Simulation summary

Compound & Space group & Case & Theory & Remark & Formation energy per atom [eV/atom] & experiment \\
\hline
CuAlSSe & Pc & P1 order with 50% unlike pairs & AM05 & doubtful: it includes the strain energy of another functional's geometry & -0.7 & - \\
orthorhombic C$_{2}$As$_{2}$Te$_{3}$ & Pnma, orthorhombic & - & r²SCAN & doubtful: it includes the strain energy of another functional's geometry & 1.0 & - \\
trigonal zinc diarsenide & P$\bar{3}$m1, trigonal & - & SCAN+rVV10 & - & 0.1 & ZnAs2 (P21/c): formation enthalpy -41.8 kJ/mol (single crystal, 298.15 K) \\
cubic TaMn$_{4}$Au & F$\bar{4}$3m, cubic & - & vdW-DF-C09 & doubtful: it includes the strain energy of another functional's geometry & -0.1 & - \\
orthorhombic Cu$_{3}$TeF$_{8}$ & C222, orthorhombic & - & PBEsol & - & -1.5 & - \\
monoclinic Mg$_{3}$Pt$_{2}$Sn$_{4}$ & C2/m, monoclinic & - & TPSS & doubtful: it includes the strain energy of another functional's geometry & -0.4 & - \\
triclinic C$_{16}$H$_{4}$F$_{6}$P$_{2}$Te$_{2}$ & P$\bar{1}$, triclinic & - & r2SCAN+rVV10 & - & -0.3 & - \\
tetragonal CdRhCo$_{2}$C & P4/mmm, tetragonal & - & PBEsol & - & 0.0 & - \\
triclinic Cu$_{2}$Al$_{2}$SSe$_{3}$ & P1, triclinic & - & r²SCAN & - & -0.8 & - \\
ZnGaSnSb3 & Imm2 & - & PET-OMAD-S (machine-learned potential) & - & 0.0 & - \\
tetragonal MgCu$_{2}$F$_{12}$ & P$\bar{4}$m2, tetragonal & - & rev-vdW-DF2 & - & -1.3 & - \\
monoclinic InGa$_{6}$N$_{4}$Sb$_{3}$ & Cm, monoclinic & - & PBEsol & - & 0.0 & - \\
monoclinic Pb$_{3}$Sn$_{2}$MgS$_{6}$ & C2/m, monoclinic & - & HSE06 & - & -0.6 & - \\
1T-palladium diselenide & - & - & RPA@r2SCAN & - & -0.3 & - \\
C6H12As2O8 & P-1 & - & r2SCAN+D3(BJ) & - & -0.6 & - \\
tetragonal FeRhAl$_{2}$ & P4/mmm, tetragonal & - & SCAN+rVV10 & doubtful & -0.8 & - \\
trigonal VRu$_{2}$TiN$_{4}$ & P3m1, trigonal & - & PBEsol & - & -0.4 & - \\
monoclinic C$_{4}$H$_{6}$O$_{4}$ & P2$_{1}$/c, monoclinic & - & HSE06+D3(BJ) & - & -0.6 & - \\
monoclinic Sc$_{4}$SbTe$_{3}$ & P2/c, monoclinic & - & PBEsol & - & -1.1 & - \\
cubic Zr$_{3}$Mo$_{5}$ & Im$\bar{3}$m, cubic & - & r2SCAN+rVV10 & - & 0.1 & - \\
orthorhombic Sn$_{2}$CdS$_{3}$ & Cmmm, orthorhombic & Amm2 configuration & rVV10 & doubtful: it includes the strain energy of another functional's geometry & -0.6 & - \\
LiPd2In & Fm-3m & - & PBEsol & - & -0.6 & - \\
trigonal Al$_{3}$As$_{2}$Sb & P$\bar{3}$m1, trigonal & - & HSE06 & doubtful: it includes the strain energy of another functional's geometry & -0.2 & - \\
SrCa3S4 & Cmmm & - & BEEF-vdW & - & -2.3 & - \\
BiAlO3 & P21/m & - & HSE06 & - & -2.1 & - \\
monoclinic Ge$_{2}$S$_{2}$SeTe & Cm, monoclinic & - & r2SCAN+rVV10 & - & -0.1 & - \\
tetragonal CsTl$_{2}$OCl & P4/mbm, tetragonal & - & LDA & - & -1.2 & - \\
orthorhombic PdPbS & Pca2$_{1}$, orthorhombic & - & r²SCAN & - & -0.4 & - \\
cubic MgFeIrSn & F$\bar{4}$3m, cubic & - & LDA & - & -0.1 & - \\
CoMn2NbO6 & P1 & - & optB86b-vdW & doubtful: it includes the strain energy of another functional's geometry & -1.8 & - \\
Sc4SnTe4 & C2/m & - & PET-OMAD-S (machine-learned potential) & - & -1.1 & - \\
hexagonal Nb$_{2}$NiAl$_{3}$ & P6$_{3}$/mmc, hexagonal & - & rev-vdW-DF2 & doubtful: it includes the strain energy of another functional's geometry & -0.5 & - \\